Li2BiInS4 (lithium bismuth indium sulfide) in P2/c, No. 13 by r2SCAN meta-GGA → electronic permittivity 9.15, lowest optical vibration 50 cm⁻¹, highest vibration at Γ, with the longitudinal shift 328 cm⁻¹, largest principal refractive index 3.17, mean Born charge of In 4.91 e
GaAlSe3 (gallium aluminum selenide) in Cc, No. 9 by r2SCAN+rVV10 → volume 24.6 Å³/atom
ScNi intermetallic in Pm-3m, No. 221 by r2SCAN+rVV10, from the optical spectrum → plasma energy of the free electrons 6.63 eV
NaFe2Rh3O8 (sodium iron rhodium oxide) in P4332, No. 212, (2 1 0) facet by r2SCAN+U → surface energy 1.58 J/m2